First-principles data

amorphous Ta2O5 with 4.7 OH per nm², carrying the product of O-H* + MoF6 → O-MoF5* + HF, H2 adsorbed, 1.27 nm² cell; transition-state theory on r2SCAN+rVV10 (remark: not checked against measurements; one patch of a glass that a learned potential made; the precursor's own reaction is doubtful; the slab has a lower form); log10(A_des / s⁻¹) for molecular desorption at 250 °C 12.8; lg(k_des/s⁻¹), molecular desorption, T = 150 °C 12.9; lg(k_des/s⁻¹), molecular desorption, T = 250 °C 12.9; lg(k_des/s⁻¹), molecular desorption, T = 350 °C 12.9; lg(k_des/s⁻¹), molecular desorption, T = 450 °C 12.9
gaseous AsH(NH2)⁻, singlet, anion of: amidohydridoarsenic; ωB97X-D3(BJ); As Hirshfeld charge -0.59 e; partial charge (Hirshfeld) of the lone H on central As -0.13 e; sum of Hirshfeld atomic charges in the amido ligand -0.28 e
α-germanium telluride (R3m), Sb at the Ge position; r2SCAN+rVV10 with HSE06 band edges + a hydrogenic model with r2SCAN's band mass (remark: spin-orbit coupling matters here, and is left out; this method missed its lab check); transition level ε(+/0) measured from the VBM 0.72 eV; transition level ε(+/0) measured down from the CBM 0.00 eV
Sn at the Σ3 (110) twist grain boundary in bcc Mo, substituting for Mo, 4.75 solute atoms per nm²; r²SCAN; minimum Sn-Sn distance 2.73 angstrom; minimum Sn–Mo separation 2.77 angstrom; Sn solute Bader net charge -0.21 e; grain boundary expansion relative to the clean boundary, measured along the boundary normal 0.12 angstrom
β-Ga2O3 (C2/m), C on O's site, on the O site with 3 Ga neighbours at a mean 1.87 Å, net spin 0 μB at charge 0 and 1 μB at charge -1; r²SCAN (remark: one vibration describes it poorly; from an extrapolated curve; such values missed their lab check); Huang–Rhys factor on the q = -1 potential energy surface, starting from the q = 0 structure 62
oxidation of the Ga–P bond in the GaP cluster model Ga(OH)₂(H₂O)-PH₂ by HO₂⁻ in water, with 3 extra water molecules treated explicitly, 1 mol L⁻¹ etchant, oxidation via a multistep mechanism; ωB97M-V/C-PCM//B3LYP-D4 (remark: this method missed its lab check; includes the metal's uptake of water; the metal may hold too few waters); Gibbs free energy of the reactant complex relative to the separated reactants at 25 °C -67.1 kJ/mol; Gibbs energy of the first intermediate relative to the separated reactants (with the bond whole and no new group other than water on the metal after the oxidant has split, 25 °C) -312.9 kJ/mol; ΔG‡ of TS2 (2 H transfers) measured from the separated reactants at 25 °C -312.9 kJ/mol; Gibbs energy of the second intermediate relative to the separated reactants (with the bond whole and no new group other than water on the metal after the oxidant has split, 25 °C) -385.7 kJ/mol; Gibbs energy of the third transition state relative to the separated reactants (Ga-O forms, Ga-P breaks and 2 H transfers, 25 °C) -321.1 kJ/mol; Gibbs energy ΔG of the post-reactive complex relative to the reactants at infinite separation (25 °C) -416.0 kJ/mol
gas-phase dissociation MoCp2Br⁻ → MoCp2⁻ + Br; ωB97M-V//ωB97X-D3(BJ) (remark: not checked against measurements); energy change on dissociation at 0 K 3.54 eV
the aqueous conversion of [Fe(C3H4N2)(H2O)5]²⁺ (octahedral, quintet, ligand bound by 1 ring N, protonated at ring N) to [Fe(C3H4N2)(H2O)4]²⁺ (trigonal bipyramidal, quintet, ligand bound by 1 ring N, protonated at ring N), balanced by liquid water; ligand, in any protonation state: pyrazole; PBE0-D3(BJ)/SMD//B3LYP-D4 with no outer waters (remark: not checked against measurements); standard free energy change ΔG° at 25 °C 10.3 kJ/mol